First-principles data

compound; symmetry; system; functional; remark; result
Mg3TiRh4; P4/mmm; +3.6% uniaxial strain along [001], other dimensions held; r²SCAN; doubtful; strain energy 10.81 meV/atom
C5H9NO6S; P-1, no. 2; +3% axial strain along [001] at fixed cross-section; PET-OMAD-S+D3(BJ) (machine-learned potential); -; "strain energy 1.115 meV/atom; uniaxial stress (tension positive) 1.260 GPa"
α-Ta2C; -; [1-100], [0001] shear strain component = +1.12%; LDA; -; "strain energy 0.685 meV/atom; σ_shear 1.406 GPa"
stannite Cu2ZnSiTe4; I-42m, no. 121; biaxial ε∥ = -1.5%, (110) plane; PBEsol; -; "strain energy 4.103 meV/atom; mean in-plane stress σ∥ (positive = tensile) -1.644 GPa"
Ca3YNP2; Immm, no. 71; +1.5% [001] uniaxial strain; PET-OMat-S+D3(BJ) (machine-learned potential); -; "strain energy 1.990 meV/atom; uniaxial stress (tension positive) 1.961 GPa"
tetradymite-type Bi2Te2Se; -; +1.5% [1-100] uniaxial strain; LDA; -; "strain energy 1.239 meV/atom; uniaxial stress (tension positive) 0.860 GPa"
ordered GaSb0.25As0.75; Cm, no. 8; +1.5% [001] uniaxial strain; N12; -; "strain energy 1.575 meV/atom; uniaxial stress (tension positive) 1.551 GPa"
ZrNbVN3; Imm2, no. 44; biaxial ε∥ = -0.8%, (001) plane; MACE-MPA-0 (machine-learned potential); -; "strain energy 1.584 meV/atom; mean in-plane stress σ∥ (positive = tensile) -2.974 GPa"
Co4Cu3; I4/mmm; -1% uniaxial strain along [100]; MEAM (force field); -; "strain energy 0.741 meV/atom; uniaxial stress (tension positive) -2.084 GPa"
β-Ga2Se3; -; +1% axial strain along [010] at fixed cross-section; SevenNet-0 (machine-learned potential); -; "strain energy 0.339 meV/atom; uniaxial stress (tension positive) 0.410 GPa"
Pb4SnS5; R-3m, no. 166; [11-20], [1-100] shear strain component = +2.25%; PBEsol; -; "strain energy 1.416 meV/atom; σ_shear 0.795 GPa"
ordered Sn0.5Ge0.5Se0.25Te0.75; Pm, no. 6; +0.8% [010] uniaxial strain; r2SCAN+rVV10; -; "strain energy 0.240 meV/atom; uniaxial stress (tension positive) 0.339 GPa"
NaSrHfNbO6; F-43m, no. 216; (001) biaxial strain, ε∥ = +3%, ε⊥ = 0; r²SCAN; -; "strain energy 31.12 meV/atom; mean in-plane stress σ∥ (positive = tensile) 12.04 GPa"
MnCoGe; P63/mmc; -1.5% uniaxial strain along [11-20]; HSE06; doubtful; "strain energy 1.723 meV/atom; uniaxial stress (tension positive) -2.964 GPa"
YHf2Al4; I4/mmm, no. 139; biaxial ε∥ = -1.6%, (001) plane; MACE-MPA-0 (machine-learned potential); -; "strain energy 6.560 meV/atom; mean in-plane stress σ∥ (positive = tensile) -3.415 GPa"
Hg2SO4; P2/c; +2.4% biaxial strain in the (001) plane; MACE-MPA-0+D3(BJ) (machine-learned potential); -; "strain energy 3.363 meV/atom; mean in-plane stress σ∥ (positive = tensile) 1.346 GPa"